Compound & Symmetry & Case & Theory & Remark & Result \\
\hline
PdNiGe & P4/nmm, tetragonal & - & rev-vdW-DF2 & - & density of states within about 0.4 eV of the Fermi energy 0.243 states/eV per atom \\
delafossite CuInO2 & R-3m & Au substituting for In, 1 in 7 & r2SCAN meta-GGA & - & lattice parameter a 3.320 Å; unit-cell parameter c 17.37 Å; average nearest-neighbor distance at the 6-coordinate dopant site 2.261 Å; volumetric strain based on volume per atom 0.448 % \\
Zr2RuPd & P4/mmm, tetragonal & neutral missing Ru atom, 32-atom cell, from the pure elements & HSE06 hybrid DFT & doubtful: it includes the strain energy of another functional's geometry & formation energy E_f 2.17 eV \\
AgGa2AsSeS & C222_1, orthorhombic & - & r2SCAN meta-GGA & - & cell volume per atom 23.2 Å³ per atom \\
ZnVO3 & Cmcm & - & GGA-PBEsol & - & heat of formation -2.03 eV atom⁻¹ \\
SrFeO6I & P312 & neutral I interstitial, 27-atom cell & PBEsol+DMFT & not the ground state & maximum long-time d-shell magnetic moment in the paramagnetic phase 4.723 μB; largest equal-time local magnetic moment of any d shell 4.750 μB \\
Hf2VS6 & R-3, rhombohedral & two-dimensional crystal, 2 layers & WC & - & E_vac − EF 5.91 eV \\
TiB & Pnma, orthorhombic & Se substituting for B, 1 in 16 & GGA-PBEsol & - & density of states within about 0.4 eV of the Fermi energy 0.495 states/eV per atom \\
CaZn11 & I4_1/amd, tetragonal & Cd substituting for Zn (site 1 of 3), 1 in 22 & r2SCAN meta-GGA & - & substitutional energy 0.06 eV \\
Mg8LaSb6 & R-3, rhombohedral & - & r2SCAN+SOC & - & density of states within about 0.4 eV of the Fermi energy 0.223 states/eV per atom \\
Zr3RuRh2(10-10) slab & P-3m1, trigonal & 8.0 Å film & DFT-LDA & - & density of states within about 0.2 eV of the Fermi energy 0.743 states/eV per atom \\
ScPd2AgGa2 & P-3m1, trigonal & - & HSE06 hybrid DFT & - & density of states within about 0.4 eV of the Fermi energy 0.343 states/eV per atom \\
Ti5RuFe4 & P4/mmm, tetragonal & Hf substituting for Ti (site 1 of 3), 1 in 20 & MS-B86bl & doubtful: it includes the strain energy of another functional's geometry & substitutional energy 0.33 eV \\
Zr2TaSnSe8 & Pm, monoclinic & - & rev-vdW-DF2 & - & density of states within about 0.4 eV of the Fermi energy 0.269 states/eV per atom \\
Pt2NiCu3(100) slab & C2/m, monoclinic & 11.7 Å film & vdW-DF-C09 & doubtful: it includes the strain energy of another functional's geometry & γ_surf 2.68 J/m² \\
HfZrAl4 & F-43m, cubic & neutral missing Zr atom, 24-atom cell & HISS & - & density of states within about 0.4 eV of the Fermi energy 0.306 states/eV per atom \\
VCr2Pt8 & Immm & (001) surface, 17.3 Å film & r2SCAN meta-GGA & - & γ_surf 2.05 J/m² \\
SrAuP & P213 & - & HSE06 hybrid DFT & - & cell volume per atom 24.3 Å³ per atom \\
Ti2Bi(100) slab & I4/mmm, tetragonal & 4.1 Å film & HSE06 hybrid DFT & - & density of states within about 0.2 eV of the Fermi energy 1.067 states/eV per atom \\
Bi2Sb2S3Se3 & - & two-dimensional crystal & HSE06 hybrid DFT & - & computed largest energy gap near the Fermi level 1.659 eV; computed gap between the highest occupied and lowest unoccupied levels 1.659 eV \\
CaMgSc2Zn4 & R-3m, rhombohedral & neutral missing Ca atom, 32-atom cell, from the pure elements & HSE06 hybrid DFT & doubtful: it includes the strain energy of another functional's geometry & formation energy E_f 0.99 eV \\
Mg2YAu2 & I4/mmm & (100) surface, 4.0 Å film & GGA-PBEsol & - & γ_surf 1.07 J/m² \\
TaPd2 & Immm, orthorhombic & - & r2SCAN+rVV10 & - & density of states within about 0.4 eV of the Fermi energy 0.552 states/eV per atom \\
HfPd6Al & P4/mmm & Ag substituting for Pd (next to 4 Hf and 8 Pd), 1 in 24 & SevenNet-0 (machine-learned potential) & - & substitutional energy 0.98 eV \\